Simulation summary

Crystal & Symmetry & Case & Theory & Remark & Top optical phonon [cm-1] & lab value \\
\hline
TiRu$_4$Pt & F$\bar{4}$3m & on the lattice of TiCo4Pt & SevenNet-l3i5 (machine-learned potential) & without LO-TO splitting & 417 & - \\
SrMgZnAl & F$\bar{4}$3m & at 1.5 GPa & PET-OMAD-S (machine-learned potential) & without LO-TO splitting & 230 & - \\
Sr$_2$NbO$_4$ & I4/mmm & - & vdW-DF-cx & without LO-TO splitting & 652 & - \\
MgLa$_3$Y$_2$ & P4/mmm & - & DFT (PBEsol) & without LO-TO splitting & 198 & - \\
SrBePH & P3m1 & - & DFT (PBEsol) & without LO-TO splitting & 1418 & - \\
MgCdS$_2$ & P3m1 & -2% uniaxial strain along [1-100] & CHGNet 0.3.0+D3(BJ) (machine-learned potential) & without LO-TO splitting & 267 & - \\
In3SbTe2 & Immm & - & hybrid DFT (HSE06) & without LO-TO splitting & 128 & - \\
Rb$_4$Li$_2$BiSb & Amm2 & +3% uniaxial strain along [001], other dimensions held & hybrid DFT (HSE06) & without LO-TO splitting & 406 & - \\
TlPbI$_3$ (thallium lead triiodide) & I4/mcm & - & hybrid DFT (HSE06) & without LO-TO splitting & 118 & - \\
Zr$_2$Ag$_3$Ge & Pmm2 & on the lattice of Zr2Zn3Ge & DFT (PBEsol) & without LO-TO splitting & 317 & - \\
wurtzite beryllium monoxide & P6$_3$mc & +1.8% shear strain between [0001] and [1-100] & DFT (PBEsol) & without LO-TO splitting & 872 & unstrained BeO (bromellite, P63mc): highest zone-centre phonon 1097 cm⁻¹ (Raman) \\
LaPtAsO$_6$ & P312 & on the lattice of LaPtSbO6 & DFT (r2SCAN) & without LO-TO splitting & 667 & - \\
BaCu$_4$As$_2$ & Cmmm & - & PET-OMAD-S (machine-learned potential) & without LO-TO splitting & 252 & - \\
Sc$_2$AuIn & P4/mmm & at 1 GPa & PET-OMAD-S (machine-learned potential) & without LO-TO splitting & 229 & - \\
ZrZnAg & P4/nmm & - & DFT (PBEsol) & without LO-TO splitting & 194 & - \\
CrGe (chromium monogermanide) & P2$_1$3 & +1.5% biaxial strain in the (001) plane, other dimensions held & DFT (PBEsol) & without LO-TO splitting & 320 & - \\